First-principles data

At the PET-MAD-S 1.6 (machine-learned potential) level, Ti3Ge5As in C2 shows an arithmetic mean of the Voigt and Reuss shear moduli of 73.51 GPa, a modulus of elasticity (Hill average) of 177.2 GPa, a ν_VRH of 0.206, a longitudinal sound velocity v_l (polycrystalline) of 5.413 km/s, an isotropic aggregate V_S of 3.295 km/s and a Debye temperature (elastic) of 431.4 K.

According to GGA-PBEsol, NbIr3 in Pm-3m (+1.5% (001) biaxial strain) (remark: without LO-TO splitting) has a highest-frequency Γ mode without LO–TO splitting of 165 cm⁻¹.